r²SCAN gives Bi at the fcc Cu Σ13 (320)[001] symmetric tilt boundary (one solute atom per 0.69 nm²) (remark: not checked against measurements) an energy change on moving the solute from a substitutional site in bulk Cu to the free-surface site where cleavage leaves it of -3.01 eV.

HSE predicts that an O vacancy with 2 N in place of 2 O beside it near the interface of amorphous HfO2 on amorphous In3GaZn2O8 (0.1 Å into the amorphous HfO2 from interface 1) (remark: one site in one model; involves a charge at which two N have bonded as N2 or its anion; the defect moves or rebonds away from this site) has a net spin polarization N↑ − N↓ in charge state +6 of 0.00 μ_B.

optB88-vdW//rev-vdW-DF2 predicts that SiCl₂(ads) → SiCl(ads) + Cl(ads) on Mo₃Si(110) (Si termination, C precoverage 8.9 nm⁻²) (1.35 nm² cell) (remark: the same calculation in rev-vdW-DF2 missed its lab check on clean surfaces' barriers; the surface itself rearranges; an adsorbed state may be short-lived; the saddle has no imaginary mode on a rigid slab; may include a further rebuilding of the surface) has an activation barrier relative to the adsorbed reactant of 0.39 eV.

PBE0-D3(BJ)/SMD//B3LYP-D4 predicts that the oxidation of the Si–Ge bond in the SiGe cluster model SiH₂(GeH₃)-GeH₃ by HO₂⁻ in water (no further explicit waters, etchant at 1 mol/L, multistep oxidation) (remark: this method missed its lab check; the change with temperature is unreliable; another path, with a much lower barrier, may be taken instead; with so few waters the barrier may be far off; ωB97M-V's barriers for Ge and SiGe are far above those from measured etch rates) has a base-10 logarithm of the per-bond Eyring rate in s⁻¹ at 80 °C and an etchant concentration of 1 mol L⁻¹ of 7.3.